DFT results

1. Y₂O₃ (amorphous), one Ar atom, most favorable site in one cell, center to nearest glass atom 1.84 Å before insertion, shortest contact after insertion 2.61 Å for Ar–O, no thermal motion: r²SCAN+rVV10 (remark: a learned potential made the glass; bonds of the glass change) Bader topological charge of Ar -0.06 e, maximum displacement magnitude among the glass matrix atoms 1.26 angstrom, ΔE_strain of the amorphous host 0.46 eV, host distortion energy retained after the gas is removed 0.05 eV
2. amorphous ZrSiO4, one Ar atom, at one cell's lowest site, centred 2.42 Å from the nearest atom of the undisturbed glass, closest contact Ar to O 2.65 Å, at rest: r²SCAN+rVV10 (remark: a learned potential made the glass) Bader topological charge of Ar -0.02 e, maximum displacement magnitude among the glass matrix atoms 0.23 angstrom, ΔE_strain of the amorphous host 0.17 eV
3. amorphous MgAl2O4, one Ar atom, at one cell's bottleneck, in a ring of 4 Al, 1 Mg and 5 O atoms, centred 1.36 Å from the nearest atom of the undisturbed glass, closest contact Ar to O 2.37 Å, at the transition state: r²SCAN+rVV10 (remark: a learned potential made the glass; bonds of the glass change; a lower path may be missing) Bader topological charge of Ar -0.08 e, maximum displacement magnitude among the glass matrix atoms 1.71 angstrom, ΔE_strain of the amorphous host 2.64 eV, host distortion energy retained after the gas is removed 1.12 eV
4. cubic RhAl [Pm3̄m], interstitial argon (Arᵢ) diffusion, rate-limiting transition state for 3D diffusion, Ar with 4 Al and 2 Rh neighbors: r2SCAN QTAIM atomic charge q(Ar) -0.48 e, Ar Bader volume 13.3 Å³